DFT results

Formula; System; Theory; Remark; Result
an isolated pair of neutral V and Sb atoms; lowest electronic state found, relative to the separate atoms; scalar-relativistic Hartree-Fock; not checked against measurements; "interaction energy (0.25 Å apart) 11860.4 eV; interaction energy (0.3 Å apart) 7628.2 eV; interaction energy (0.35 Å apart) 5145.5 eV; interaction energy (0.4 Å apart) 3608.8 eV; interaction energy (0.45 Å apart) 2620.1 eV; interaction energy (0.5 Å apart) 1945.3 eV"
an isolated pair of neutral He and N atoms; lowest electronic state found, relative to the separate atoms; scalar-relativistic LDA; not checked against measurements; "interaction energy (0.25 Å apart) 262.8 eV; interaction energy (0.3 Å apart) 175.4 eV; interaction energy (0.35 Å apart) 119.3 eV; interaction energy (0.4 Å apart) 82.23 eV; interaction energy (0.45 Å apart) 57.32 eV; interaction energy (0.5 Å apart) 40.36 eV"
an isolated pair of neutral Ca and Lu atoms; lowest electronic state found, relative to the separate atoms; scalar-relativistic LDA; not checked against measurements; "interaction energy (0.3 Å apart) 8130.1 eV; interaction energy (0.35 Å apart) 5409.9 eV; interaction energy (0.4 Å apart) 3713.9 eV; interaction energy (0.45 Å apart) 2587.9 eV; interaction energy (0.5 Å apart) 1840.9 eV; interaction energy (0.6 Å apart) 1001.2 eV"
single gas-phase pair of neutral Rh and Hf atoms; lowest electronic state found, relative to the separated-atom limit; scalar-relativistic MP2; "not checked against measurements; lacks spin-orbit coupling, which matters here; less sure, as one determinant describes the pair poorly"; interaction energy (1.2 Å apart) 72.03 eV
single gas-phase pair of neutral S and Re atoms; lowest electronic state found, relative to the separated-atom limit; scalar-relativistic CCSD(T); "not checked against measurements; lacks spin-orbit coupling, which matters here"; "interaction energy (1 Å apart) 125.9 eV; interaction energy (1.1 Å apart) 78.73 eV; interaction energy (1.2 Å apart) 49.67 eV; interaction energy (1.3 Å apart) 29.74 eV; interaction energy (1.4 Å apart) 16.93 eV; interaction energy (1.5 Å apart) 8.668 eV"
single gas-phase pair of neutral Mn and As atoms; lowest electronic state found, relative to the separated-atom limit; scalar-relativistic MP2; "not checked against measurements; less sure, as one determinant describes the pair poorly"; "interaction energy (1 Å apart) 105.6 eV; interaction energy (1.1 Å apart) 66.66 eV; interaction energy (1.2 Å apart) 42.88 eV"
single gas-phase pair of neutral Co and Br atoms; lowest electronic state found, relative to the separated-atom limit; scalar-relativistic Hartree-Fock; not checked against measurements; "interaction energy (1.2 Å apart) 44.85 eV; interaction energy (1.3 Å apart) 29.11 eV; interaction energy (1.4 Å apart) 18.85 eV; interaction energy (1.5 Å apart) 12.05 eV; interaction energy (1.6 Å apart) 7.313 eV; interaction energy (1.8 Å apart) 1.504 eV"
single gas-phase pair of neutral Cu and As atoms; lowest electronic state found, relative to the separated-atom limit; scalar-relativistic MP2; not checked against measurements; interaction energy (2 Å apart) -1.726 eV
single gas-phase pair of neutral Be and Cd atoms; lowest electronic state found, relative to the separated-atom limit; scalar-relativistic Hartree-Fock; not checked against measurements; "interaction energy (1.5 Å apart) 7.198 eV; interaction energy (1.6 Å apart) 5.342 eV; interaction energy (1.8 Å apart) 3.039 eV; interaction energy (2 Å apart) 1.643 eV; interaction energy (2.2 Å apart) 0.833 eV; interaction energy (2.4 Å apart) 0.439 eV"
single gas-phase pair of neutral Na and Cl atoms; lowest electronic state found, relative to the separated-atom limit; scalar-relativistic Hartree-Fock; not checked against measurements; "interaction energy (0.125 Å apart) 9588.8 eV; interaction energy (0.15 Å apart) 7059.2 eV; interaction energy (0.2 Å apart) 4139.4 eV; interaction energy (0.25 Å apart) 2601.6 eV; interaction energy (0.3 Å apart) 1737.7 eV; interaction energy (0.35 Å apart) 1226.4 eV"
single gas-phase pair of neutral Ti and Xe atoms; lowest electronic state found, relative to the separated-atom limit; scalar-relativistic r2SCAN; "not checked against measurements; r2SCAN's free Ti atom has a configuration that isn't the lowest in CCSD(T)"; "interaction energy (1.6 Å apart) 20.96 eV; interaction energy (1.8 Å apart) 10.32 eV; interaction energy (2 Å apart) 4.940 eV; interaction energy (2.2 Å apart) 2.270 eV; interaction energy (2.4 Å apart) 0.981 eV; interaction energy (2.6 Å apart) 0.384 eV"
single gas-phase pair of neutral Rh and Ba atoms; lowest electronic state found, relative to the separated-atom limit; scalar-relativistic CCSD(T); not checked against measurements; "interaction energy (1.3 Å apart) 63.24 eV; interaction energy (1.4 Å apart) 38.07 eV; interaction energy (1.5 Å apart) 22.08 eV; interaction energy (1.6 Å apart) 11.89 eV; interaction energy (1.8 Å apart) 1.467 eV"
an isolated pair of neutral Cu and Sb atoms; lowest electronic state found, relative to the separate atoms; scalar-relativistic Hartree-Fock; not checked against measurements; "interaction energy (1.3 Å apart) 41.71 eV; interaction energy (1.4 Å apart) 27.21 eV; interaction energy (1.5 Å apart) 17.69 eV; interaction energy (1.6 Å apart) 11.49 eV; interaction energy (1.8 Å apart) 4.657 eV; interaction energy (2 Å apart) 1.605 eV"
single gas-phase pair of neutral Rb and Zr atoms; lowest electronic state found, relative to the separated-atom limit; scalar-relativistic PBE0; not checked against measurements; "interaction energy (1.3 Å apart) 63.05 eV; interaction energy (1.4 Å apart) 43.25 eV; interaction energy (1.5 Å apart) 29.89 eV; interaction energy (1.6 Å apart) 20.53 eV; interaction energy (1.8 Å apart) 9.508 eV; interaction energy (2 Å apart) 4.268 eV"
an isolated pair of neutral Ar and Ba atoms; lowest electronic state found, relative to the separate atoms; scalar-relativistic PBE0; not checked against measurements; "interaction energy (0.25 Å apart) 10262.1 eV; interaction energy (0.3 Å apart) 6698.0 eV; interaction energy (0.35 Å apart) 4516.2 eV; interaction energy (0.4 Å apart) 3177.2 eV; interaction energy (0.45 Å apart) 2316.0 eV; interaction energy (0.5 Å apart) 1734.2 eV"
an isolated pair of neutral Na and Ni atoms; lowest electronic state found, relative to the separate atoms; scalar-relativistic MP2; "not checked against measurements; less sure, as one determinant describes the pair poorly"; interaction energy (1 Å apart) 47.36 eV
single gas-phase pair of neutral Co and Pd atoms; lowest electronic state found, relative to the separated-atom limit; scalar-relativistic Hartree-Fock; not checked against measurements; "interaction energy (0.7 Å apart) 561.7 eV; interaction energy (0.8 Å apart) 324.5 eV; interaction energy (0.9 Å apart) 196.9 eV; interaction energy (1 Å apart) 124.0 eV; interaction energy (1.1 Å apart) 80.02 eV; interaction energy (1.2 Å apart) 51.99 eV"
single gas-phase pair of neutral B and Fe atoms; lowest electronic state found, relative to the separated-atom limit; scalar-relativistic LDA; not checked against measurements; "interaction energy (1.4 Å apart) -3.278 eV; interaction energy (1.5 Å apart) -4.089 eV"
an isolated pair of neutral K and Ge atoms; lowest electronic state found, relative to the separate atoms; scalar-relativistic ωB97M-V; not checked against measurements; "interaction energy (1.8 Å apart) 5.145 eV; interaction energy (2 Å apart) 2.451 eV; interaction energy (2.2 Å apart) 0.850 eV; interaction energy (2.4 Å apart) -0.355 eV; interaction energy (2.6 Å apart) -1.006 eV"
single gas-phase pair of neutral Si and Sr atoms; lowest electronic state found, relative to the separated-atom limit; scalar-relativistic ωB97M-V; not checked against measurements; "interaction energy (0.2 Å apart) 9968.1 eV; interaction energy (0.25 Å apart) 6154.8 eV; interaction energy (0.3 Å apart) 4006.6 eV; interaction energy (0.35 Å apart) 2748.3 eV; interaction energy (0.4 Å apart) 1974.6 eV; interaction energy (0.45 Å apart) 1464.5 eV"
an isolated pair of neutral S and Co atoms; lowest electronic state found, relative to the separate atoms; scalar-relativistic PBE0; not checked against measurements; interaction energy (1.8 Å apart) -3.033 eV
single gas-phase pair of neutral Ni and Sb atoms; lowest electronic state found, relative to the separated-atom limit; scalar-relativistic PBE0; not checked against measurements; "interaction energy (1.3 Å apart) 38.19 eV; interaction energy (1.4 Å apart) 23.78 eV; interaction energy (1.5 Å apart) 14.58 eV; interaction energy (1.6 Å apart) 8.486 eV; interaction energy (1.8 Å apart) 2.033 eV; interaction energy (2 Å apart) -0.801 eV"
an isolated pair of neutral Sc and Cr atoms; lowest electronic state found, relative to the separate atoms; scalar-relativistic r2SCAN; not checked against measurements; "interaction energy (1.8 Å apart) -0.187 eV; interaction energy (2 Å apart) -0.530 eV"
an isolated pair of neutral Si and As atoms; lowest electronic state found, relative to the separate atoms; scalar-relativistic LDA; not checked against measurements; "interaction energy (0.2 Å apart) 8760.6 eV; interaction energy (0.25 Å apart) 5475.7 eV; interaction energy (0.3 Å apart) 3559.4 eV; interaction energy (0.35 Å apart) 2402.0 eV; interaction energy (0.4 Å apart) 1687.1 eV; interaction energy (0.45 Å apart) 1229.1 eV"